Computed values

amorphous InGaZnO4 of low density (5.24 g/cm³), O atom (neighbours Ga at 1.89 Å (which has 3 O), Zn at 1.97 Å (4 O), In at 2.04 Å (5 O); 3.16 Å from the defect) at an O vacancy (charge +1; the missing O was bonded to 2 Ga and 1 Zn; nearest metals Zn at 1.8 Å, Ga at 1.8 Å, Ga at 2.8 Å, Ga at 3.7 Å and In at 3.9 Å) / r2SCAN (remark: not checked against measurements; a learned potential made the glass; this form is never the stable one in HSE06) / isotropic ¹⁷O hyperfine coupling -38.4 MHz / principal ¹⁷O hyperfine value (smallest in size) -26.6 MHz / principal ¹⁷O hyperfine value (middle in size) -27.2 MHz / principal ¹⁷O hyperfine value (largest in size) -61.3 MHz
MgO (Fm-3m), N on O's site, charge +1, 2 unpaired electrons, no free-carrier scattering, 1e20 defects/cm³ / PBEsol (partly with r2SCAN force constants) + T-matrix and Boltzmann transport (remark: the same calculation in r2SCAN missed its lab check on dopants that give free carriers; the defect's scattering is probably a little low; leaves out scattering by the defect's spin or reorientation; sensitive to a small gap between the defect's levels) / lattice thermal conductivity at 300 K (free paths limited by boundaries to 20 nm) 16.4 W/(m K) / lattice thermal conductivity at 300 K (free paths limited by boundaries to 100 nm) 24.2 W/(m K) / lattice thermal conductivity at 300 K (free paths limited by boundaries to 1000 nm) 30.1 W/(m K)
amorphous phase of In-Ga-Zn-O with 2:3:1 cation stoichiometry, Ga atom (bonded to 4 O at 1.80 to 1.95 Å), defect-free, melt-quenched sample 1 / r2SCAN with semicore states (remark: such values missed their lab check; a learned potential made the glass) / quadrupole coupling C_Q of ⁷¹Ga 21.8 MHz
gas-phase dissociation YHEt2 → YHEt + C2H5 / ωB97M-V//ωB97X-D3(BJ) (remark: not checked against measurements) / bond dissociation energy at 0 K 2.90 eV
CH$_2$ on amorphous SiO$_2$ with 4.1 OH/nm², coverage 0.69 per nm², reacted: CH3 (with H from the surface, on O) / HSE06-D3//r2SCAN+rVV10 (remark: the same calculation in r2SCAN+rVV10 missed its lab check; one small patch, and a learned potential made the glass; the surface is metastable, as it has a lower form; other products may be lower) / reactive adsorption energy from the gas (negative if exothermic) -4.04 eV
gaseous RhMeCl2, name: dichloro(methyl)rhodium / PBE0-D3(BJ)//ωB97X-D3(BJ) (remark: not checked against measurements) / anion vertical detachment energy 3.32 eV
hydrolysis of the Si–C bond of Si(OSiH$_3$)$_2$(OH)-CH$_3$ (a low-k organosilicate cluster model) in aqueous solution, associative route in pure H₂O, 3 explicit waters in addition to the reactants / ωB97M-V/SMD//B3LYP-D4 (remark: this method missed its lab check; the change with temperature is unreliable) / Gibbs energy barrier at 80 °C (largest rise from the reactants or any minimum reached first) 217.1 kJ/mol / log10 of the Eyring rate per bond in s⁻¹ (80 °C, in pure water) -19.2 / Gibbs energy barrier at 160 °C (largest rise from the reactants or any minimum reached first) 233.3 kJ/mol / log10 of the Eyring rate per bond in s⁻¹ (160 °C, in pure water) -15.2
aqueous [In(H3SiO4)(H2O)5]²⁺, octahedral, singlet, ligand bound by 1 O, protonated at O ×3; ligand, in any protonation state: silicate / ωB97M-V/SMD//B3LYP-D4 with 12 explicit outer waters / total intrinsic atomic orbital charge on the outer waters 0.80 e
bare monoclinic ZrO2(-111), Cl atom (in AlCl2; bonded to Al, and to Zr of the surface) of reacted AlCl3 (split into AlCl2 (on O and Zr) and Cl (on Zr)), coverage 0.75 per nm² / r2SCAN ΔSCF on r2SCAN+rVV10 geometries (remark: its lab check passed, but had no case like this; other products may be lower) / core-level Cl 2p3/2 binding energy (from the vacuum level of the adsorbate-free surface, calibrated to one measured line) 204.30 eV
the gas-phase reaction Ru(EtCp)(dmpd) + Si(NH2)4 → Ru(NHSi(NH2)3)(EtCp) + Hdmpd, second reactant: a molecular model of an amino group; surface modeled: silicon nitride; Hdmpd: 2,4-dimethyl-1,3-pentadiene, dmpd: 2,4-dimethylpentadienyl / PW6B95-D3(BJ)//ωB97X-D3(BJ) (remark: not checked against measurements; the new group bends back onto the metal, which a surface may not allow) / reaction enthalpy at 298 K 119.9 kJ/mol
the aqueous equilibrium [WO2F(OH)(H2O)2] ⇌ [WO2F(OH)2(H2O)]⁻ + H⁺ / PBE0-D3(BJ)/SMD//B3LYP-D4 with 12 explicit outer waters (remark: the same calculation in ωB97M-V/SMD missed its lab check; the method's mean absolute error on like measurements is 2.2 log units) / pKa at 25 °C 0.1
Al$_2$O$_3$ (#167), corundum crystal structure, unconfined compression parallel to [10$\bar{1}$0], other σ$_{ij}$ = 0 / RPBE (remark: not checked against measurements; in r2SCAN an instability sets in before the peak; the crystal gives way abruptly) / ideal compressive strength (first peak of the true stress) 161.4 GPa / engineering compressive strain at the peak stress 24.5 %
CH3C(O)CHC(CH2)O adsorbed on Rh(111) / rev-vdW-DF2 / net Bader charge on the adsorbate -0.63 e / work function change on adsorption (one adsorbate per 1.01 nm²) -0.70 eV / highest harmonic wavenumber of the adsorbate 3101 cm-1
intermediate in the aqueous oxidation of the Si-H bond of Si(OSiH3)3-H (a cluster model of silicon's native oxide) by H2O2, 3 further explicit waters, etchant at 1 mol/L, multistep oxidation; at this point: adduct / ωB97M-V/SMD//B3LYP-D4 / Si-H Wiberg bond order (bond to the leaving group) 0.79 / intrinsic atomic orbital charge on the central Si 1.60 e / intrinsic atomic orbital charge on the leaving H -0.23 e
c-BN, H$_{i}$-H$_{i}$ pair, most favourable atomic arrangement for each defect charge / HSE06 (remark: not checked against measurements) / relaxation volume (charge 0) 7.5 Å³ / slope of the formation energy with tensile biaxial strain in the (001) plane (charge 0) -294 meV/% / slope of the formation energy with tensile strain under uniaxial stress along [110] (charge 0, minimum over orientations) -209 meV/% / slope of the formation energy with tensile strain under uniaxial stress along [110] (charge 0, maximum over orientations) -87 meV/%
gaseous Ti(NEtMe)⁺, triplet, rearranged, cation of: (ethylmethylamido)titanium / ωB97X-D3(BJ) / Ti-N distance 1.858 Å
HCOOH on the (111) surface of iridium precovered with 11.6 fluorine atoms per nm², lateral cell area: 1.03 nm² / rev-vdW-DF2 / shortest bond from adsorbate O to surface Ir 2.11 Å / longest O-C bond length within the adsorbate 1.27 Å / C-H bond length within the adsorbate 1.10 Å / O-H bond length within the adsorbate 1.02 Å
clean β-Si$_3$N$_4$(0001) surface, band of the C-C stretch of CH3 bonded to C (mixed with the rock of CH3 bonded to C; N-C stretch of CH3 bonded to N; the higher in wavenumber of 2 such; one mode per cell) at the reacting site after the step Hf(NEtMe)4 → Hf(NEtMe)3* + NEtMe*, A$_{cell}$ = 1.5 nm² / PBEsol (remark: not checked against measurements; the product may have lower forms) / infrared intensity (per cell, field normal to the surface) 1.1 km/mol
wurtzite ZnO (#186), N$_{O}$-V$_{O}$ pair, most favourable atomic arrangement for each defect charge / HSE06 (remark: its two charges lie on unlike sites or axes; not checked against measurements) / transition level above valence band (+1/-1) 2.19 eV / pressure coefficient of the transition level's height above the valence band (+1/-1) -59 meV/GPa / pressure coefficient of the transition level's depth below the conduction band (+1/-1) 75 meV/GPa
the reaction HMe-amd* → Me-amd* + H* on Al/Ni-terminated NiAl(110), HMe-amd: N,N'-dimethylacetamidine, Me-amd: N,N'-dimethylacetamidinate / RPBE//rev-vdW-DF2 (remark: the reactant is unbound in this method, so this means little) / activation barrier from the adsorbed reactant 0.16 eV
transition state of the gas-phase reaction MoO2Br2 + B(OH)(OSiH3)2 → MoO(OB(OSiH3)2)(OH)Br2, singlet path; second reactant: a molecular model of boron's hydroxyl; surface modeled: silica / ωB97X-D3(BJ) / H-O distance (breaking bond) 1.31 Å / H-O Mayer bond order (breaking bond) 0.29 / Mo-O distance (forming bond) 2.21 Å / Mo-O Mayer bond order (forming bond) 0.38 / H-O distance (forming bond) 1.14 Å / H-O Mayer bond order (forming bond) 0.60
isolated neutral K–Au atom pair, lowest electronic state found, relative to the separated-atom limit / scalar-relativistic CCSD(T) (remark: not checked against measurements) / interaction energy (1 Å apart) 155.7 eV / interaction energy (1.1 Å apart) 100.6 eV / interaction energy (1.2 Å apart) 65.76 eV / interaction energy (1.3 Å apart) 43.16 eV / interaction energy (1.4 Å apart) 28.28 eV / interaction energy (1.5 Å apart) 18.44 eV
bond scission of adsorbed Al(CH$_3$)$_3$I that gives Al(CH$_3$)$_3$* and I* on copper (111) / optB88-vdW//rev-vdW-DF2 (remark: this method puts whole depositions too far uphill; an adsorbate has partly split) / reaction energy (each species adsorbed separately) -0.22 eV
HF$_2$⁻ attack on a GeCl$_3$-OGeH$_3$ cluster representing GeO$_2$ with Ge–O bond rupture in aqueous medium, microsolvated by 3 extra waters, 1 mol/L etchant, associative route / r2SCAN-D4/SMD//B3LYP-D4 (remark: this method missed its lab check) / Gibbs energy of the fourth transition state relative to the separated reactants (Ge-O breaks, 25 °C) 17.2 kJ/mol / Gibbs energy of the product complex relative to the separated reactants (25 °C) -31.1 kJ/mol
oxygen vacancy with 2 incorporated hydrogen atoms near the interface of amorphous Al$_2$O$_3$ on amorphous InGaZnO$_4$, 5.1 Å into the a-Al$_2$O$_3$ from interface 2 / HSE06 (remark: one site in one model; includes a wider rearrangement of the stack; a lower structure may be missing; the passivant doesn't stay bonded at the defect; an unsure charge correction; not checked against measurements) / passivation reaction energy (negative if exothermic) exchanging atoms with H2 molecules (Fermi level at mid-gap of amorphous InGaZnO4) -3.35 eV
[AlCl(H2O)5]²⁺ complex in water, octahedral, singlet / ωB97M-V/SMD//B3LYP-D4 with no outer waters / Wiberg bond order from Al to Cl 0.71 / lowest Wiberg bond order from Al to water 0.35 / highest Wiberg bond order from Al to water 0.37
Al$_3$AuLa (#107), crystal structure from r2SCAN / r2SCAN + SOC + Boltzmann transport with a constant mean free path (remark: not checked against measurements) / transverse orbital magnetoresistance Δρ/ρ (averaged over three axes, with field times mean free path at 100 T nm) 0.55 % / transverse orbital magnetoresistance Δρ/ρ (averaged over three axes, with field times mean free path at 1000 T nm) 21 % / longitudinal orbital magnetoresistance Δρ/ρ (averaged over three axes, with field times mean free path at 100 T nm) 0.20 % / longitudinal orbital magnetoresistance Δρ/ρ (averaged over three axes, with field times mean free path at 1000 T nm) 7.0 %
the reaction AlH(CH3)2Cl* + TiCl3* → Ti(CH3)Cl3* + AlH(CH3)Cl* on Al-terminated γ-TiAl(110) / harmonic transition-state theory on optB88-vdW//rev-vdW-DF2 (remark: the same calculation in rev-vdW-DF2 missed its lab check on barriers) / log10 of the backward rate constant in s⁻¹ (300 °C, per site at unit coverages) 3.6
capture of a free electron by vapor-phase ScCl$_3$(AsH$_3$) with dissociation to ScCl$_3$⁻ + AsH$_3$ / r2SCAN-D4//ωB97X-D3(BJ) (remark: not checked against measurements) / thermochemical threshold energy at 0 K -1.06 eV
polar orthorhombic (Pca21) ZrO2 with S on 3.12% of the anion sites, Zr$_{32}$O$_{62}$S$_2$ supercell, zero stress / r2SCAN (remark: not checked against measurements) / lattice constant a 5.317 Å / lattice constant b 5.107 Å / lattice constant c 5.113 Å
Cl_O defect in amorphous In$_2$O$_3$, in place of an O atom that was bonded to four In atoms at 2.06, 2.13, 2.21 and 2.44 Å / DD-PBE0 (remark: a learned potential made the glass; not checked against measurements; one site in one model) / reaction energy of filling the O vacancy (negative if favourable) (from ½Cl2, charge 0 when empty and +1 when filled, Fermi level at the conduction band minimum) -1.35 eV
tungstenite (WS$_2$) (#194), point defect P$_{S}$, at the chemical-potential limit giving the lowest formation energy, Δμ(P) = -0.39 eV, Δμ(S) = -1.13 eV (elemental references) / r2SCAN+rVV10 with HSE06 band edges (remark: not checked against measurements) / formation energy with Fermi level at valence band top (charge -1) 1.28 eV / formation energy with Fermi level in mid gap 0.49 eV